one Pb atom on free-standing monolayer 1H-WS2 with two neighbouring S vacancies in the upper face by rev-vdW-DF2 on r²SCAN+rVV10 geometries (remark: not checked against measurements; assumes that the spin changes freely) => through-sheet diffusion barrier from above, starting at the landing site 6.86 eV, Eb(bottom→top) through the sheet, referenced to the landing site 5.33 eV
the aqueous cleavage of the Si-O bond of Si((CH2)3NH2)(OH)2-OSiH3 (a cluster model of a low-k film or a silane's monolayer) by acid hydrolysis with H3O⁺, 3 further explicit waters, etchant at 1 mol/L, associative path by LC-ωPBE-D3(BJ)/SMD//B3LYP-D4 (remark: this method missed its lab check; in ωB97M-V/SMD it lies below a neighboring minimum, so is no barrier from that side) => G(TS2) − G(separated reactants) for H transfer at 25 °C 54.6 kJ mol⁻¹, Gibbs free energy of TS3 (Si-O bond cleavage and H transfer) relative to the separated reactants at 25 °C 48.6 kJ mol⁻¹
hydroxylated alpha-Al₂O₃ (0001) carrying 15.3 × 10¹⁴ bridging OH/cm², band of the Al-O stretch of OH bonded to two Al (one mode per cell) at the reacting site after the step O-H* + SiMe3Cl → O-SiMe3* + HCl, 1.4 nm² surface cell by r²SCAN+rVV10 (remark: the product may have lower forms) => d_avg of the bonds involved in the stretching mode 1.805 Å, axial component of the bond's Cartesian interatomic force constant 11.2 eV/Å²
hydroxylated monoclinic HfO2(001), with 7.6 bridging OH per nm², reacted XeF2 (split into Xe (with no bond to the surface) and 2 × F (on Hf)), coverage 0.95 per nm² by r²SCAN on r²SCAN+rVV10 geometries (remark: other products may be lower) => change in vacuum level on adsorption (after minus before) -0.16 eV
Ru(0001) with a quarter monolayer of atomic oxygen adsorbed at hcp hollows in a (2×2) arrangement, C atom (bonded to 2 H, N and C; C-N 1.47 Å, C-C 1.52 Å) of intact adsorbed Hf(NEtMe)4, adsorption density 0.57 nm⁻² by r²SCAN ΔSCF on r²SCAN+rVV10 geometries (remark: not checked against measurements) => core-level C 1s binding-energy shift (relative to C bonded to 2 H, N and C in gaseous Hf(NEtMe)4, after adding the adsorbate-free surface's work function) -0.16 eV, initial-state part of the C 1s shift (relative to C bonded to 2 H, N and C in gaseous Hf(NEtMe)4, after adding the adsorbate-free surface's work function) 2.38 eV, final-state (screening) part of the C 1s shift (relative to C bonded to 2 H, N and C in gaseous Hf(NEtMe)4, after adding the adsorbate-free surface's work function) -2.54 eV
TiC [Fm-3m], K migration by the vacancy mechanism, on Ti's site, paired with a vacancy of Ti by r²SCAN => QTAIM (Bader) net atomic charge of K at the saddle point 0.60 e, transition-state potassium magnetic moment 0 Bohr magnetons, saddle-point relaxation volume 17.5 Å^3, closest K-C contact in the saddle-point configuration 2.46 Å, closest K-Ti contact in the saddle-point configuration 2.72 Å
OsAl [Pm-3m], Ru migration by the vacancy mechanism, on Al's site, paired with a vacancy of Al by optB86b-vdW on r²SCAN geometries (remark: the same calculation in r2SCAN missed its lab check; an upper bound) => activation energy of diffusion at a fixed vacancy concentration 3.41 eV
methanol adsorbed on clean Ag(111), molecular adsorption, coverage 0.87 nm⁻² by r²SCAN+rVV10 => surface deformation energy 0.01 eV, adsorbate strain energy (distortion/interaction analysis) 0.00 eV, interaction energy of the deformed adsorbate and surface -0.47 eV, nonlocal correlation contribution to the adsorption energy (dispersion) -0.20 eV, change in zero-point energy upon adsorption 0.03 eV, highest adsorbate harmonic frequency 3743 1/cm
surface reaction HCO_ads → CH_ads + O_ads on Mo(110) with 10.7 × 10¹⁴ cm⁻² of preadsorbed O, supercell area of 1.12 nm² by rev-vdW-DF2 (remark: the layer has a lower arrangement that the search missed) => transition-state imaginary-mode wavenumber with immobile slab atoms, sign dropped 369 1/cm
the reaction RuO4* → RuO3* + O* on Ru/Si-terminated CsCl-type RuSi(110) precovered with 4.1 N(CH3)2 per nm², 0.97 nm² cell by rev-vdW-DF2 (remark: this method missed its lab check on clean surfaces' barriers; the surface itself rearranges; the layer rearranges into a higher form than its reference, and a lower one may exist; only an estimate, as no saddle converged) => saddle-point energy with respect to the gaseous reactant -2.96 eV, coverage-induced shift of the transition-state energy from its clean-surface value, both relative to the gas phase 0.89 eV
V_O–2H complex near the o-Hf₀.₅Zr₀.₅O₂(100)/a-SiO₂ interface, in o-Hf₀.₅Zr₀.₅O₂, 3.0 Å away from interface 1 by TASK (remark: one site in one model; the passivant doesn't stay bonded at the defect; a nearby site is lower; a lower state of another sort isn't counted; its depth differs with its charge; the same calculation in HSE06 missed its lab check) => Et − EV (+4/+2, o-Hf₀.₅Zr₀.₅O₂) 2.16 eV
H-covered InN(0001̄) surface, reaction SiH2(g) + H* → SiH3* (insertion in a surface bond) at a surface N atom, H coverage of 3/4 monolayer, surface supercell of 1.30 nm² by r²SCAN+rVV10 (remark: not checked against measurements; a structure isn't fully relaxed) => reactant adsorption energy (negative if bound) -3.71 eV, product energy referenced to the separated reactants -3.32 eV
the aqueous oxidation of the Si-H bond of SiF3-H by ClO⁻, 3 further explicit waters, etchant at 1 mol/L, multistep oxidation by PBE0-D3(BJ)/SMD//B3LYP-D4 (remark: this method missed its lab check; the change with temperature is unreliable; only the oxidant's O transfer was searched, and its Cl transfer may be much faster) => log10 of the per-bond transition state theory rate in s⁻¹ at 80 °C in 1 M etchant 5.3
amorphous In-Ga oxide (In:Ga = 2:1), In atom (bonded to 6 O at 2.09 to 2.52 Å), defect-free, quenched sample 3 by r²SCAN (remark: such values missed their lab check, which had only other elements; a learned potential made the glass) => ¹¹⁵In nuclear quadrupole coupling constant (C_Q) 336 MHz, asymmetry parameter η of the electric field gradient tensor 0.59
reaction Ti(N(CH3)2)2Cl2* → Ti(CH3NCH2)(N(CH3)2)Cl2* + H* on Al-terminated γ-TiAl(110) precovered with 17.5 Al per nm², supercell area of 1.37 nm² by r²SCAN+rVV10//rev-vdW-DF2 (remark: the same calculation in rev-vdW-DF2 missed its lab check on clean surfaces' barriers; the barrier may be too high, as the path starts above the reactants' lowest state; the barrier may be too low, as DFT didn't follow the whole path; the slab's lower magnetic state isn't used) => saddle-point energy with respect to the gaseous reactant -1.00 eV, coverage-induced shift of the transition-state energy from its clean-surface value, both relative to the gas phase 0.10 eV
gaseous GaMe3(OH2), name: aquatrimethylgallium by G0W0@ωB97X-D3(BJ)//ωB97X-D3(BJ) => binding energy of the occupied level numbered 1 from the HOMO, degenerate sets counted once 9.3 eV
surface reaction HCOOH(ads) → HCOO(ads) + H(ads) on Rh(211) precovered with 1.7 ethylcyclopentadienyl groups per nm², supercell area of 1.78 nm² by RPBE//rev-vdW-DF2 => intrinsic activation energy of the surface step, from the adsorbed reactant 0.33 eV, transition-state energy relative to the separately adsorbed products 1.24 eV
3C-gallium phosphide, N-Cd pair (N_P–Cd_Ga), minimum-energy configuration at every charge state by HSE06 (remark: not checked against measurements) => charge-state -1 relaxation volume, Fermi level pinned to the valence band edge -12.8 Å^3, ΔV_rel (q = -1, EF = EC) -9.7 Å^3, sensitivity of the defect formation energy to biaxial tensile strain in the (001) plane, charge state -1, electron chemical potential at the VBM 80 meV/%, minimum ∂E_form/∂ε over orientations, uniaxial tension along [110] with lateral relaxation, charge state -1, Fermi level at Ev 29 meV/%, formation energy change per unit tensile strain under [110] uniaxial stress, highest value over orientations, q = -1, EF at the valence band maximum 49 meV/%
surface reaction CH₂CHCCCHCHC_ads → CHCHCCCHCHC_ads + H_ads on single-crystal Ir(100) by rev-vdW-DF2 (remark: not checked against measurements) => reaction energy with each species adsorbed separately -0.30 eV
Ag_1 on clean ZrN(100) by rev-vdW-DF2 (remark: the same calculation in r2SCAN+rVV10 missed its lab check on barriers; the program warned about an electronic state) => minimum activation energy for surface diffusion by hopping 0.076 eV
indium gallium oxide (amorphous, 1 In per 5 Ga), O atom (bonded to 2 In and 2 Ga at 1.88 to 2.65 Å), defect-free quenched configuration #5 by r²SCAN (remark: such values missed their lab check; a learned potential made the glass) => C_Q(¹⁷O) 2.45 MHz, asymmetry parameter η of the electric field gradient tensor 0.27
amorphous InGaZnO₄ surface carrying 6.9 × 10¹⁴ OH/cm², band of the rock of CH3 bonded to C (mixed with the C-C stretch of CH3 bonded to C; the 3rd highest in wavenumber of 3 such; 2 modes per cell) at the reacting site before the step O-SiH2(NHtBu)* + H2O → O-SiH2(OH)* + tBuNH2 (earlier: SiH2(NHtBu)2 binds at O-H and loses NHtBu as tBuNH2), 1.2 nm² surface cell by PBEsol (remark: not checked against measurements; one small patch, and a learned potential made the glass) => integrated IR absorption intensity per cell, polarised along the surface normal 0.4 km/mol
unsupported (001) nanosheet comprising 6 cationic layers of orthorhombic Pca21-Hf₀.₅Zr₀.₅O₂, polar c axis, alternating Hf and Zr planes, 3 H₂O adsorbed on each surface per 26 Å² cell, surfaces labeled by the as-cut polarization by r²SCAN+rVV10 (remark: not checked against measurements; the film left that phase as it relaxed, and what it became depends on the search) => average metal–oxygen bond distance for O bonded to 3 cations at the negatively poled surface 2.08 Å, mean Bader charge qB of oxygen with 3 cation neighbours at the negatively polarised face -1.30 e
gaseous ScF3, name: scandium trifluoride by binary-encounter-Bethe (BEB) theory on G0W0 levels//ωB97X-D3(BJ) (remark: not checked against measurements) => maximum total electron-impact ionization cross section 6.89 Å², electron kinetic energy at the ionisation cross-section peak (E_peak) 112 eV
Co [P63/mmc], in tension along [2-1-13], other stresses relaxed by PBEsol (remark: past the first instability in PBEsol) => minimum phonon frequency over q-points commensurate with a small supercell at a tensile strain of 8.8% (excluding acoustic modes at Γ, imaginary given as negative) 1.36 THz, minimum phonon frequency over q-points commensurate with a small supercell at a tensile strain of 10% (excluding acoustic modes at Γ, imaginary given as negative) -0.26 THz
indium zinc oxide (amorphous, 1 In per 3 Zn), Zn atom (bonded to 3 O and 1 H; to 4 O without the defect; 1.93 Å from the defect) at an O vacancy holding two H (charge 0; as two H on metals; the missing O was bonded to 1 In and 3 Zn; nearest metals In at 2.0 Å, Zn at 2.1 Å, Zn at 2.1 Å, Zn at 2.3 Å and In at 3.3 Å) by r²SCAN (remark: not checked against measurements; a learned potential made the glass; with the core hole its sign may differ) => initial-state ΔBE(Zn 1s) vs. the Zn mean in the defect-free film 0.51 eV, Zn 1s binding energy shift without final-state effects, relative to the same atom in the absence of the defect 0.67 eV
zinc blende ZnS, As interstitial defect (Asᵢ) by DD-RSH-CAM => closest arsenic–sulfur distance, charge state +1 2.26 Å, closest arsenic–sulfur distance, charge state 0 2.17 Å, closest arsenic–sulfur distance, charge state -1 2.20 Å
AlH(CH3) adsorbed on Al/Ir-terminated IrAl(110) precovered with 7.8 Cl per nm², 1.02 nm² cell by rev-vdW-DF2 (remark: the layer rearranges into a higher form than its reference, and a lower one may exist) => total net Bader charge summed over the adsorbate atoms 1.22 e, adsorption-induced work function change -0.11 eV, largest harmonic frequency of the adsorbed species 3036 1/cm
bare TiN(100), surface Ti atom (bonded to 5 N, and to Br of the adsorbate; level with the adsorbate-free surface's top heavy atom; one of 4 alike) beside intact adsorbed TiBr4, coverage 0.86 per nm² by r²SCAN+rVV10 => shortest Ti-N bond distance 2.08 Å, longest Ti-N bond distance 2.19 Å, distance from surface Ti to the bonded Br atom of the adsorbate 2.66 Å
reaction Ni(CH3CH(CH2)CH3)(tmeda)Cl* → Ni(tmeda)Cl* + CH3CH(CH2)CH3* on Al-terminated NiAl(100), tmeda: tetramethylethylenediamine by harmonic transition-state theory on rev-vdW-DF2 (remark: this method missed its lab check on barriers; no saddle, as the path falls straight to the products; further bonds break past the saddle) => log10(kf/s⁻¹) at 200 °C 9.6, log10(kf/s⁻¹) at 300 °C 10.0, log10(kf/s⁻¹) at 400 °C 10.4, log10(k_rev/s⁻¹) at 300 °C, per site at unit coverages -18.3
gas-phase reaction Hf(MeCp)2(CH3)2 + cyclo[NHSiH2NHSiH2] → Hf(NHSiH2NHSiH2CH3)(MeCp)2(CH3), second reactant: a molecular model of a silazane ring of two Si; surface modeled: silicon nitride by PBE0-D3(BJ)//ωB97X-D3(BJ) (remark: not checked against measurements; a structure keeps a stray imaginary mode) => enthalpy of the singlet transition state relative to the separated reactants at 298 K 42.1 kJ mol⁻¹
amorphous In-Ga-Zn oxide (In:Ga:Zn = 2:3:1), O atom (bonded to 1 In, 1 Ga and 1 Zn; 3.60 Å from the defect) at an O vacancy (charge 0; the missing O was bonded to 1 In and 2 Ga; nearest metals Ga at 1.7 Å, Ga at 1.8 Å, In at 2.6 Å, In at 3.2 Å and Zn at 3.5 Å) by r²SCAN (remark: such values missed their lab check; a learned potential made the glass) => C_Q(¹⁷O) 4.75 MHz, asymmetry parameter η of the electric field gradient tensor 0.87